Calculated properties

Task: estimate the ωB97M-V//ωB97X-D3(BJ) result for the gas-phase electron-impact dissociative ionization NCl + e⁻ → Cl⁺ + N + 2e⁻ (remark: not checked against measurements).
Answer: thermochemical threshold energy at 0 K 15.82 eV